DFT results

## BaTeS₃ (#62)
derived from AMSET without the carriers' screening of phonons (r2SCAN's bands fitted to HSE06's, with spin-orbit coupling), and from the phonons' Boltzmann equation (r2SCAN+rVV10) results
figure of merit zT at 900 K and optimal hole doping, with κl scaled from its 300 K value: 0.77

## cotunnite-type BaH₂
derived from AMSET without the carriers' screening of phonons (r2SCAN's bands fitted to HSE06's, with spin-orbit coupling), and from the phonons' Boltzmann equation (r2SCAN) results
figure of merit zT at 900 K and optimal hole doping, with κl scaled from its 300 K value: 0.17

## BaCu₂GeSe₄ (#152)
derived from AMSET without the carriers' screening of phonons (r2SCAN's bands fitted to HSE06's, with spin-orbit coupling), and from the phonons' Boltzmann equation (r2SCAN) results
figure of merit zT at 900 K and optimal hole doping, with κl scaled from its 300 K value: 0.73

## BaP₈ (#2)
derived from AMSET without the carriers' screening of phonons (r2SCAN's bands fitted to HSE06's, with spin-orbit coupling), and from the phonons' Boltzmann equation (r2SCAN) results
figure of merit zT at 900 K and optimal hole doping, with κl scaled from its 300 K value: 0.641

## Zn₃BeTe₄ (#215)
derived from AMSET without the carriers' screening of phonons (r2SCAN's bands fitted to HSE06's, with spin-orbit coupling), and from the phonons' Boltzmann equation (r2SCAN+rVV10) results
figure of merit zT at 900 K and optimal hole doping, with κl scaled from its 300 K value: 0.32

## Zn5TeSe4 (I-4m2)
derived from AMSET without the carriers' screening of phonons (r2SCAN's bands fitted to HSE06's, with spin-orbit coupling), and from the phonons' Boltzmann equation (r2SCAN) results
figure of merit zT at 900 K and optimal hole doping, with κl scaled from its 300 K value: 0.332

## tetragonal BaWO₄
derived from AMSET without the carriers' screening of phonons (r2SCAN's bands fitted to HSE06's, with spin-orbit coupling), and from the phonons' Boltzmann equation (r2SCAN+U) results
figure of merit zT at 900 K and optimal hole doping, with κl scaled from its 300 K value: 0.1204

## CaZn₂O₃ (#36)
derived from AMSET without the carriers' screening of phonons (r2SCAN's bands fitted to HSE06's, with spin-orbit coupling), and from the phonons' Boltzmann equation (r2SCAN) results
figure of merit zT at 900 K and optimal hole doping, with κl scaled from its 300 K value: 0.084

## AgMg₂GaSe₄ (#31), temperature: 300
derived from AMSET without the carriers' screening of phonons (r2SCAN's bands fitted to HSE06's, with spin-orbit coupling), and from the phonons' Boltzmann equation (r2SCAN+rVV10) results
figure of merit zT at 900 K and optimal hole doping, with κl scaled from its 300 K value: 0.409

## cotunnite-type SrH₂
derived from AMSET without the carriers' screening of phonons (r2SCAN's bands fitted to HSE06's, with spin-orbit coupling), and from the phonons' Boltzmann equation (r2SCAN) results
figure of merit zT at 900 K and optimal hole doping, with κl scaled from its 300 K value: 0.12